At the r2SCAN level, CsTl$_2$In$_3$F$_{12}$ [R$\bar{3}$m, no. 166] shows a minimum indium–fluorine bond distance d$_{min}$ of 2.03 angstrom, a minimum thallium–fluorine bond distance d$_{min}$ of 2.51 angstrom and a minimum cesium–fluorine bond distance d$_{min}$ of 3.03 angstrom. According to r2SCAN+rVV10, CsRb$_2$AsCl$_6$ [P2$_1$/c, no. 14] has a minimum arsenic–chlorine bond distance d$_{min}$ of 2.50 angstrom, a minimum rubidium–chlorine bond distance d$_{min}$ of 3.20 angstrom and a minimum cesium–chlorine bond distance d$_{min}$ of 3.32 angstrom. At the r2SCAN+rVV10 level, Cu$_2$P$_8$Se$_3$Br$_2$ [Pbcm, no. 57] shows a NN P–P separation of 2.20 angstrom, a minimum copper–phosphorus bond distance d$_{min}$ of 2.21 angstrom, a minimum phosphorus–selenium bond distance d$_{min}$ of 2.26 angstrom and a minimum copper–bromine bond distance d$_{min}$ of 2.43 angstrom. At the r2SCAN level, Li$_8$Zn$_2$Ge$_3$ [R$\bar{3}$c, no. 167] shows a NN Li–Li separation of 2.43 angstrom and a minimum zinc–germanium bond distance d$_{min}$ of 2.52 angstrom.